DFT results

* Rb2TlPaI8 (space group P-1): r2SCAN+rVV10 number of electrons in occupied 4p states per Rb atom 6.0, band center ε_4p − E_VBM of occupied Rb states -10.12 eV, number of electrons in occupied 6s states per Tl atom 2.0, band center ε_6s − E_VBM of occupied Tl states -4.33 eV, number of electrons in occupied 6p states per Tl atom 0.9, number of electrons in occupied 6d states per Pa atom 2.8
* LaMg3Cu8 (space group R3m): DFT (r2SCAN) number of electrons in occupied 5d states per La atom 3.1, barycentre of the filled part of the La 5d band referenced to the Fermi energy -2.53 eV, number of electrons in occupied 4f states per La atom 0.2, barycentre of the filled part of the La 4f band referenced to the Fermi energy -2.15 eV, number of electrons in occupied 3d states per Cu atom 9.8, barycentre of the filled part of the Cu 3d band referenced to the Fermi energy -3.19 eV